DFT results

[r²SCAN] MoSi2-type OsAl2: cohesive energy with spin-orbit coupling = 5.60 eV/atom
[r²SCAN] HfO2 (space group P42/nmc): cohesive energy with spin-orbit coupling = 7.65 eV/atom [expt.: HfO2 (phase not stated): cohesive energy 7.815 eV per atom (heats of formation)]